Calculated properties

Within HSE, F3HOSi in Pc is found to have a calculated smallest direct gap of 8.80 eV.